{"formula": "ZnGa2GeN4", "sg": "I-42m", "xc": "r2SCAN", "E_hull [meV atom⁻¹]": 6, "atomization energy per atom [eV per atom]": 4.26, "ρ_calc [g/cc]": 6.10}
{"formula": "V2Ru5Si", "sg": "Pbam", "xc": "r2SCAN", "average Bader volume per V atom [Å³]": 8.8, "average Bader volume per Ru atom [Å³]": 15.5, "average Bader volume per Si atom [Å³]": 10.1}
{"formula": "InIr5Sc6", "sg": "Immm", "xc": "r2SCAN", "volume per atom [Å^3/atom]": 17.4}
{"formula": "P2Pd7Sn2Sr", "sg": "C2/m", "xc": "r2SCAN", "volume per atom [Å^3/atom]": 18.9}